With MACE-MPA-0 (machine-learned potential), we obtain for SrSc2TiO6 (Pmc21) a heat of formation of -3.27 eV per atom.